Computed values

compound, case, theory, remark, length of the Cl–Mo bond [Å], "shortest HB length r_HB (H to acceptor, accepted from N–H) [Å]", perpendicular height above the outermost heavy atom of the adsorbate-free substrate [Å]
"θ-TaN(0001), with a full layer of NH in the places of the next N", "Cl atom (in ClMoO2; bonded to Mo; accepting 2 H bonds from N) of the adsorbed product of the step N-H* + MoO2Cl2 → N-MoO2Cl* + HCl, coverage 1.12 per nm²", r2SCAN+rVV10, an idealized termination; the program warned about the relaxation's electronic state; the product may have lower forms, 2.32, 2.53, 3.0